Computed values

| Crystal | Space group | Case | Method | Remark | IP [eV] | observed |
|---|---|---|---|---|---|---|
| CuPt-ordered In0.5Ga0.5Sb(11-20) | - | 6.7-Å-thick slab | PBEsol | - | 4.6 | - |
| plumbous bromide | - | two-dimensional (2D) nanosheet | PBEsol | - | 7.2 | - |
| ordered W0.5Mo0.5SSe | Cm | two-dimensional (2D) nanosheet, 1-layer | PBE+D3(BJ) | - | 5.4 | - |
| GeSi3 | Pmma | (110) surface, 4.1 Å film, hydrogen-capped | optB88-vdW | - | 5.9 | - |
| ordered Cd0.5Zn0.5Se(11-20) | P3m1 | 4.1-Å-thick slab | PBEsol | - | 6.0 | - |
| alpha-quartz beryllium difluoride(0001) | - | 5.3-Å-thick slab | LDA | - | 9.1 | - |
| InAlNSb(11-20) | P3m1 | 3.9-Å-thick slab | r²SCAN | - | 5.3 | - |
| aluminum(III) oxide(11-20) | R3m | 9.0-Å-thick slab | PBE+D3 | - | 6.7 | - |
| trilithium bismuthide(10-10) | P63/mmc | 8.3-Å-thick slab | PBEsol | - | 3.6 | Li3Bi (Fm-3m): ionisation energy = 3.6 eV (photoemissive threshold) |
| Ga3NAs2(100) | I-4m2 | 3.8-Å-thick slab | PBE | - | 4.7 | - |
| ferroelectric lithium metatantalate(11-20) | R3c | 5.2-Å-thick slab | PBE0@PBE | - | 7.9 | - |
| LaYSc2O6(010) | Cm | 5.1-Å-thick slab | PBEsol | - | 4.0 | - |
| MgSiO3 | C2/m | (100) surface, 18.5 Å film | PBEsol | - | 7.7 | - |
| ordered GaSe0.25S0.75 | Cm | two-dimensional (2D) nanosheet, 1-layer | r2SCAN+D3(BJ) | doubtful | 6.4 | - |
| BiSbTe3 | P2/m | two-dimensional (2D) nanosheet, 1-layer | LDA | - | 5.3 | - |
| In4AlPAs4 | R3m | (11-20) surface, 8.6 Å film | r²SCAN | - | 5.3 | - |